Simulation summary

Q: What does r2SCAN meta-GGA give for the C–C complex (C_{N}–C_{N}) in wurtzite AlN (most stable configuration of each charge state) (remark: not checked against measurements)?
A: The acceptor level (0/-) above Ev is 1.24 eV, the pressure coefficient of the (0/-1) transition level relative to the valence band maximum is 10 meV/GPa and the pressure dependence of the (0/-1) level depth below EC, d(EC − ET)/dP is 33 meV/GPa.

Q: What does DD-RSH-CAM give for Au in an interstitial position (Au_{i}) in 2H-MoTe2 (remark: a lower state may be missing; spin-orbit coupling matters here, and is left out; less sure for a partly filled d or f shell; a charge may not be stable; this method missed its lab check)?
A: The donor level (+/0) above Ev is 0.89 eV, the donor level (+/0) below Ec is 0.25 eV, the acceptor level (0/-) above Ev is 0.97 eV and the acceptor level (0/-) below Ec is 0.17 eV.

Task: estimate the HISS result for Re on C's site in C in Fd-3m (net spin 2 μB at charge +1 and 1 μB at charge 0) (remark: this method missed its lab check).
Answer: donor level (+/0) above Ev 1.93 eV and donor level (+/0) below Ec 4.09 eV

Task: estimate the HSE06 hybrid DFT result for a F vacancy (V_{F}) in fluorite CaF2 (N↑ − N↓ equivalent to 0 μB at q = +1 and 1 μB at q = 0).
Answer: donor level (+/0) above Ev 7.66 eV and donor level (+/0) below Ec 1.78 eV

Q: What does HISS give for an O vacancy (V_{O}) in cubic Sc2O3 (N↑ − N↓ equivalent to 0 μB at q = 0 and 1 μB at q = -1) (remark: this method missed its lab check)?
A: The acceptor level (0/-) above Ev is 6.21 eV and the acceptor level (0/-) below Ec is 0.44 eV.

Task: estimate the PBEsol on r²SCAN geometries result for a single interstitial Co atom in a-Sc2O3 (mean of per-cell minimum-energy sites) (remark: not checked against measurements; a learned potential made the glass).
Answer: triple donor level (3+/2+) above Ev 1.60 eV, double donor level (2+/+) above Ev 1.79 eV, donor level (+/0) above Ev 2.57 eV and acceptor level (0/-) above Ev 3.08 eV

Q: What does DD-RSH-CAM give for interstitial Ru in Dy2O3 in Ia-3 (remark: a lower state may be missing; less sure for a partly filled d or f shell; the host's gap may be too wide; this method missed its lab check)?
A: The transition level (4+/3+) above Ev is 1.34 eV, the transition level (4+/3+) below Ec is 5.39 eV, the triple donor level (3+/2+) above Ev is 2.32 eV, the triple donor level (3+/2+) below Ec is 4.41 eV, the double donor level (2+/+) above Ev is 4.49 eV and the double donor level (2+/+) below Ec is 2.24 eV.

Q: What does G₀W₀@r²SCAN + r²SCAN relaxation energies give for Ir incorporated on the Y sublattice (Ir_{Y}) in rhombohedral YOF in #166 (remark: spin-orbit coupling matters here, and is left out; less sure for a partly filled d or f shell; the carriers may be the host's own; a charge may not be stable; the host's gap may be too narrow; not converged with the cell's size; not checked against measurements)?
A: The triple donor level (3+/2+) above Ev is 1.00 eV.

Q: What does r²SCAN+rVV10 give for an adatom of Cl on free-standing monolayer ZrNCl (β) (remark: such values missed their lab check)?
A: The acceptor level (0/-) above Ev is 1.89 eV, the acceptor level (0/-) below Ec is 0.30 eV and the ε(0/-1) − E_vac is -5.06 eV.

Task: estimate the G₀W₀@r²SCAN + r²SCAN+rVV10 relaxation energies result for Pb incorporated on the Cd sublattice (Pb_{Cd}) in cadmoselite (CdSe) (remark: spin-orbit coupling matters here, and is left out; a charge may not be stable; not converged with the cell's size; not checked against measurements).
Answer: double donor level (2+/+) above Ev 0.31 eV

Q: What does HISS give for C on Si's site next to a vacancy of N in β-Si3N4 in P63/m (on the N site with 3 Si neighbours at a mean 1.73 Å, net spin 1 μB at charge +2 and 0 μB at charge +1) (remark: one charge is never the lowest (negative U); this method missed its lab check)?
A: The double donor level (2+/+) above Ev is 0.94 eV and the double donor level (2+/+) below Ec is 5.69 eV.

Task: estimate the DD-RSH-CAM result for Br incorporated on the O sublattice (Br_{O}) in B-Nb2O5 in #15 (4e site, 2-fold Nb coordination, ⟨d⟩ = 1.93 Å) (remark: this method missed its lab check).
Answer: donor level (+/0) above Ev 4.33 eV and donor level (+/0) below Ec 0.49 eV

Q: What does HSE06 hybrid DFT give for Ti on Zn's site in zinc-blende ZnSe in F-43m (net spin 0 μB at charge +2 and 1 μB at charge +1)?
A: The double donor level (2+/+) above Ev is 0.30 eV and the double donor level (2+/+) below Ec is 2.12 eV.

Task: estimate the r2SCAN meta-GGA result for the Ge–Mg complex (Ge_{Zr}–Mg_{Zr}) in baddeleyite (ZrO2) (most stable configuration of each charge state) (remark: the pair may not be bound; its two charges lie on unlike sites or axes; not checked against measurements).
Answer: transition level (2-/4-) above Ev 3.33 eV, pressure coefficient of the (-2/-4) transition level relative to the valence band maximum 49 meV/GPa and pressure dependence of the (-2/-4) level depth below EC, d(EC − ET)/dP -48 meV/GPa

Q: What does rev-vdW-DF2 give for As_W point defect in suspended monolayer 2H-WS2 (remark: such values missed their lab check)?
A: The donor level (+/0) above Ev is -0.01 eV, the donor level (+/0) below Ec is 1.87 eV, the ε(+1/0) − E_vac is -5.94 eV, the acceptor level (0/-) above Ev is 0.94 eV, the acceptor level (0/-) below Ec is 0.92 eV and the ε(0/-1) − E_vac is -4.99 eV.

Q: What does G₀W₀@r²SCAN + r²SCAN relaxation energies give for Ru incorporated on the Si sublattice (Ru_{Si}) in Si2CN4 in #41 (remark: less sure for a partly filled d or f shell; an unsure finite-size correction; the carriers may be the host's own; a charge may not be stable; the host's gap may be too narrow; not converged with the cell's size; not checked against measurements)?
A: The triple acceptor level (2-/3-) above Ev is 5.85 eV.

Q: What does HSE06 hybrid DFT give for Ba incorporated on the Hf sublattice (Ba_{Hf}) in CdI2-type HfS2?
A: The transition level (2+/0) above Ev is 0.71 eV and the transition level (2+/0) below Ec is 1.16 eV.

Task: estimate the HSE06 hybrid DFT result for Cu on Y's site in cubic Y2O3 in Ia-3 (on the Y site with 6 O neighbours at a mean 2.28 Å, net spin 2 μB at charge +2 and 1 μB at charge +1) (remark: the same atoms are lower as another defect; the host itself traps this carrier about as well).
Answer: double donor level (2+/+) above Ev 0.39 eV and double donor level (2+/+) below Ec 5.26 eV

Q: What does DD-r²SCAN give for the Si–vacancy complex (Si_{Hf}–V_{O}) in HfSiO4 in #141 (most stable configuration of each charge state) (remark: not checked against measurements)?
A: The acceptor level (0/-) above Ev is 5.66 eV, the pressure coefficient of the (0/-1) transition level relative to the valence band maximum is 49 meV/GPa and the pressure dependence of the (0/-1) level depth below EC, d(EC − ET)/dP is -25 meV/GPa.

Q: What does HSE06 hybrid DFT give for Li incorporated on the Ga sublattice (Li_{Ga}) in luzonite-type Ga0.75Al0.25As (chemically ordered alloy) (remark: may be too deep; a less sure level)?
A: The double acceptor level (-/2-) above Ev is 0.52 eV and the double acceptor level (-/2-) below Ec is 1.15 eV.

Task: estimate the r²SCAN+rVV10 with HSE06 band edges + a polaron self-interaction correction result for a cerium substitutional on bismuth in rhombohedral Bi2Se3 (remark: spin-orbit coupling matters here, and is left out; less sure for a partly filled d or f shell; this method missed its lab check).
Answer: donor level (+/0) above Ev 0.15 eV and donor level (+/0) below Ec 0.65 eV

Q: What does DD-PBE0 on r²SCAN geometries give for an extra Nb atom in hydrogenated amorphous silicon carbonitride (SiCN:H) with 39% H (mean over cells' lowest sites) (remark: not checked against measurements; the glass is a bond-switching model)?
A: The triple donor level (3+/2+) above Ev is 0.60 eV, the double donor level (2+/+) above Ev is 1.78 eV and the donor level (+/0) above Ev is 2.62 eV.

Q: What does HISS give for Au incorporated on the Mg sublattice (Au_{Mg}) in B1 MgO (N↑ − N↓ equivalent to 2 μB at q = +1 and 1 μB at q = 0) (remark: the spin is unsure; this method missed its lab check)?
A: The donor level (+/0) above Ev is 2.94 eV and the donor level (+/0) below Ec is 4.87 eV.

Q: What does HSE06 hybrid DFT give for As incorporated on the O sublattice (As_{O}) in sapphire (Al2O3) (remark: the host's gap may be too narrow; not checked against measurements)?
A: The transition level (4+/3+) above Ev is 2.98 eV and the transition level (4+/3+) below Ec is 5.14 eV.

Q: What does DD-RSH-CAM give for interstitial Cr in orthorhombic Sb2Se3 in Pnma (remark: a lower state may be missing; less sure for a partly filled d or f shell; this method missed its lab check)?
A: The triple donor level (3+/2+) above Ev is 0.31 eV and the triple donor level (3+/2+) below Ec is 1.06 eV.

Q: What does r²SCAN+rVV10 + spin-orbit coupling give for an interstitial Co atom located within the sheet of suspended monolayer InSe (remark: such values missed their lab check)?
A: The acceptor level (0/-) above Ev is 1.92 eV, the acceptor level (0/-) below Ec is 0.12 eV and the ε(0/-1) − E_vac is -4.32 eV.

Q: What does DD-RSH-CAM give for Ga incorporated on the La sublattice (Ga_{La}) in hexagonal La2O3 in #164 (remark: r2SCAN misplaces the host's 4f levels; the host's gap may be too wide)?
A: The transition level (0/2-) above Ev is 4.83 eV and the transition level (0/2-) below Ec is 1.40 eV.

Q: What does r²SCAN with HSE06 band edges give for Mo incorporated on the Zn sublattice (Mo_{Zn}) in ordered ZnSe0.25S0.75 in #215 (chemically ordered alloy) (remark: less sure for a partly filled d or f shell; the host's gap may be too narrow)?
A: The double donor level (2+/+) above Ev is 1.18 eV, the double donor level (2+/+) below Ec is 1.85 eV, the donor level (+/0) above Ev is 1.88 eV, the donor level (+/0) below Ec is 1.16 eV, the acceptor level (0/-) above Ev is 2.59 eV and the acceptor level (0/-) below Ec is 0.44 eV.

Q: What does DD-RSH-CAM give for Na incorporated on the In sublattice (Na_{In}) in ordered In0.25Al0.75As in #215 (chemically ordered alloy) (remark: not converged with the cell's size)?
A: The acceptor level (0/-) above Ev is 0.66 eV, the acceptor level (0/-) below Ec is 1.59 eV, the double acceptor level (-/2-) above Ev is 0.92 eV and the double acceptor level (-/2-) below Ec is 1.34 eV.

Task: estimate the HSE06 hybrid DFT result for Mn in an interstitial position (Mn_{i}) in monoclinic As2Se3 (remark: a lower state may be missing; less sure for a partly filled d or f shell; this method missed its lab check).
Answer: transition level (2+/0) above Ev 1.52 eV and transition level (2+/0) below Ec 0.52 eV

Task: estimate the DD-RSH-CAM result for As incorporated on the Mg sublattice (As_{Mg}) in ordered Mg0.75Cd0.25Te in #215 (chemically ordered alloy) (remark: spin-orbit coupling matters here, and is left out; a charge may not be stable).
Answer: triple acceptor level (2-/3-) above Ev 3.32 eV and triple acceptor level (2-/3-) below Ec 0.04 eV

Q: What does r2SCAN meta-GGA give for the F–Zr complex (F_{O}–Zr_{Si}) in quartz (SiO2) in #154 (most stable configuration of each charge state) (remark: not checked against measurements)?
A: The transition level (+/-) above Ev is 4.42 eV, the pressure coefficient of the (+1/-1) transition level relative to the valence band maximum is 64 meV/GPa and the pressure dependence of the (+1/-1) level depth below EC, d(EC − ET)/dP is 29 meV/GPa.